Computed values

* Pt4Zn3Al(1 1 4) surface [I4/mmm, #139]: RPBE DFT-RPBE adsorption energy E_ads of H -0.21 eV, E_ads of CO (RPBE) -0.976 eV, RPBE adsorption energy difference ΔE_H − ΔE_CO 0.77 eV
* Zn2TeS [I-42d, #122]: RPBE DFT-RPBE adsorption energy E_ads of H 1.38 eV
* Zr15N16 [P-1]: RPBE DFT-RPBE adsorption energy E_ads of H -0.03 eV
* Cu2CdGeTe4 [I-42m], (001) surface: RPBE (remark: relaxed again to a volume 9% larger than its try's) DFT-RPBE adsorption energy E_ads of H 0.96 eV, E_ads of OH (RPBE) 1.22 eV, RPBE adsorption energy difference ΔE_H − ΔE_OH -0.26 eV
* CaCu5(10-10) surface [P6/mmm, #191]: RPBE (remark: relaxed again to a volume 9% larger than its try's) DFT-RPBE adsorption energy E_ads of H -0.46 eV, DFT-RPBE adsorption energy E_ads of S -2.31 eV, DFT-RPBE ΔΔE_ads(H − S) 1.85 eV
* MnCo7(1 1 1) surface [Fm-3m, #225]: RPBE DFT-RPBE adsorption energy E_ads of H -0.49 eV, DFT-RPBE adsorption energy E_ads of O -0.30 eV, DFT-RPBE ΔΔE_ads(H − O) -0.19 eV
* FeSi-type PtGa(1 0 0) surface: RPBE DFT-RPBE adsorption energy E_ads of H -0.10 eV, DFT-RPBE adsorption energy E_ads of S -0.529 eV, DFT-RPBE ΔΔE_ads(H − S) 0.43 eV
* BiNiSe [P213], (100) surface: RPBE DFT-RPBE adsorption energy E_ads of H 0.18 eV, E_ads of OH (RPBE) 0.64 eV, RPBE adsorption energy difference ΔE_H − ΔE_OH -0.46 eV
* HfZr3BN3(1 0 0) surface [Pm-3m, #221]: RPBE DFT-RPBE adsorption energy E_ads of H -0.27 eV, E_ads of OH (RPBE) -1.28 eV, RPBE adsorption energy difference ΔE_H − ΔE_OH 1.01 eV
* Mg5Te4S(1 0 0) surface [I-4m2, #119]: RPBE DFT-RPBE adsorption energy E_ads of H 1.72 eV
* Sc3Sb2Se(0 1 0) surface [Immm, #71]: RPBE DFT-RPBE adsorption energy E_ads of H 0.42 eV
* ScRuGa3(1 1 0) surface [Pm-3m, #221]: RPBE DFT-RPBE adsorption energy E_ads of H -0.31 eV, E_ads of CO (RPBE) -1.78 eV, RPBE adsorption energy difference ΔE_H − ΔE_CO 1.47 eV
* ScNiRu(1 0 1) surface [Imma, #74]: RPBE DFT-RPBE adsorption energy E_ads of H -0.74 eV
* Ni2Se [Cmcm], (010) surface: RPBE DFT-RPBE adsorption energy E_ads of H 0.07 eV, DFT-RPBE adsorption energy E_ads of S 1.443 eV, DFT-RPBE ΔΔE_ads(H − S) -1.37 eV
* bcc Ba(1 1 0) surface: RPBE DFT-RPBE adsorption energy E_ads of H -0.495 eV
* B2 ZrZn: RPBE DFT-RPBE adsorption energy E_ads of H -0.93 eV
* L12 MnPt3 [Pm-3m], (111) surface, slab: large: RPBE DFT-RPBE adsorption energy E_ads of H -0.382 eV, E_ads of CO (RPBE) -1.47 eV, RPBE adsorption energy difference ΔE_H − ΔE_CO 1.09 eV
* Ca2Ni12As7 [P-6], (10-10) surface: RPBE DFT-RPBE adsorption energy E_ads of H -0.43 eV, E_ads of CH3 (RPBE) 0.72 eV, RPBE adsorption energy difference ΔE_H − ΔE_CH3 -1.15 eV
* Sc4Sb3Te [Cmmm, #65]: RPBE DFT-RPBE adsorption energy E_ads of H 0.39 eV, E_ads of OH (RPBE) -0.97 eV, RPBE adsorption energy difference ΔE_H − ΔE_OH 1.36 eV
* TaFeB(11-21) surface [P-62m, #189]: RPBE DFT-RPBE adsorption energy E_ads of H -0.959 eV
* ScHf4N4 [I4/m]: RPBE DFT-RPBE adsorption energy E_ads of H -0.294 eV
* ScMnPt2(1 1 1) surface [P4/mmm, #123]: RPBE DFT-RPBE adsorption energy E_ads of H -0.24 eV
* Zr3Fe4Si4(1 2 1) surface [Immm, #71]: RPBE DFT-RPBE adsorption energy E_ads of H -0.896 eV
* Ca2In [Pnma, #62]: RPBE (remark: −0.50 eV on another face) DFT-RPBE adsorption energy E_ads of H -0.71 eV